Task: estimate the r2SCAN result for Ir6Zn5Ge in Cmmm.
Answer: lightness (L*) 72, a* -2, b* value -3 and CIELAB chroma C* 4

Q: What does r2SCAN give for Sc5CoRu4 in P4/mmm, tetragonal?
A: The lightness (L*) is 70, the a* is -5, the b* value is -1 and the CIELAB chroma C* is 5.

Task: estimate the r²SCAN+rVV10 result for La2NiSb2 in P63/mmc, hexagonal.
Answer: lightness (L*) 69, a* 6, b* value 2 and CIELAB chroma C* 6

Task: estimate the r2SCAN result for Ba2Ga3Al4Sn in P-4m2, tetragonal.
Answer: lightness (L*) 82, a* -1, b* value -2 and CIELAB chroma C* 2

Task: estimate the r2SCAN result for ZrPdAuAl in P63mc.
Answer: lightness (L*) 74, a* -3, b* value -5 and CIELAB chroma C* 6

Q: What does r2SCAN give for CrRh2O6 in P-31m?
A: The lightness (L*) is 61, the a* is -4, the b* value is 0.00 and the CIELAB chroma C* is 4.

Q: What does r2SCAN give for Pd6InAs in P4/mmm, tetragonal?
A: The lightness (L*) is 85, the a* is 0.00, the b* value is 0.00 and the CIELAB chroma C* is 0.00.

Task: estimate the r2SCAN result for YMgIr in Pnma.
Answer: lightness (L*) 79, a* 1, b* value 2 and CIELAB chroma C* 2

Task: estimate the r²SCAN+rVV10 result for La4Bi2SbAs in P2/m, monoclinic.
Answer: lightness (L*) 66, a* -1, b* value -5 and CIELAB chroma C* 5

Q: What does r2SCAN give for NbPdCu4 in F-43m?
A: The lightness (L*) is 78, the a* is -1, the b* value is 0.00 and the CIELAB chroma C* is 1.

Q: What does r2SCAN give for Sr2Sc4As3O2 in I4/mmm?
A: The lightness (L*) is 52, the a* is -4, the b* value is -9 and the CIELAB chroma C* is 9.

Q: What does r2SCAN give for Sc2Cu4Be3 in Fmmm?
A: The lightness (L*) is 76, the a* is 2, the b* value is 4 and the CIELAB chroma C* is 5.

Q: What does r2SCAN give for β-Mg17Al12?
A: The lightness (L*) is 94, the a* is 0.00, the b* value is 0.00 and the CIELAB chroma C* is 0.00.

Task: estimate the r2SCAN result for La2Ni4Si3P in P4mm, tetragonal.
Answer: lightness (L*) 71, a* 2, b* value 2 and CIELAB chroma C* 3

Q: What does r2SCAN give for Sr2Rh4GaSn3 in P-4m2, tetragonal?
A: The lightness (L*) is 79, the a* is 0.00, the b* value is 3 and the CIELAB chroma C* is 3.

Task: estimate the r²SCAN+rVV10 result for laitakarite (Bi4Se2S).
Answer: lightness (L*) 75, a* 0.00, b* value -7 and CIELAB chroma C* 7

Task: estimate the r2SCAN result for Mg3AuZn2 in Cmmm, orthorhombic.
Answer: lightness (L*) 96, a* -2, b* value 5 and CIELAB chroma C* 6

Q: What does r²SCAN+rVV10 give for AgSb4Se7 in P-3m1, trigonal?
A: The lightness (L*) is 78, the a* is -2, the b* value is -3 and the CIELAB chroma C* is 4.

Q: What does r2SCAN give for LaNi2P2 in P4/nmm, tetragonal?
A: The lightness (L*) is 73, the a* is 2, the b* value is 1 and the CIELAB chroma C* is 2.

Task: estimate the r2SCAN result for BaNi2Si2 in Cmcm, orthorhombic.
Answer: lightness (L*) 73, a* 1, b* value 5 and CIELAB chroma C* 5

Q: What does r²SCAN+rVV10 give for CsPdSe in C2/m, monoclinic?
A: The lightness (L*) is 52, the a* is 19, the b* value is 10 and the CIELAB chroma C* is 21.

Task: estimate the r2SCAN result for Ti6CON in P42nm, tetragonal.
Answer: lightness (L*) 76, a* 0.00, b* value 1 and CIELAB chroma C* 1

Q: What does r2SCAN give for Nb4SnC2P in P-6m2?
A: The lightness (L*) is 76, the a* is -3, the b* value is 2 and the CIELAB chroma C* is 4.

Q: What does r2SCAN give for YbFe2Ge2 in I4/mmm, tetragonal?
A: The lightness (L*) is 74, the a* is -1, the b* value is 11 and the CIELAB chroma C* is 11.